First-principles data

Within DD-r2SCANH, the neutral V(Sc) defect in Sc2C3N6 in No. 12 (33-atom host supercell) is found to have a calculated widest gap near the Fermi level of 1.705 eV, a calculated gap between filled and empty levels of 0.846 eV, a net spin moment of the cell of 3 μB and a largest spin moment on one atom of 0.270 μB.